DFT results

## ordered MgTe0.25Se0.75 (Pm-3m)
rSCAN results
remark: doubtful: it includes the strain energy of another functional's geometry
mixing enthalpy with respect to Fm-3m MgSe and Fm-3m MgTe: 46.85 meV atom⁻¹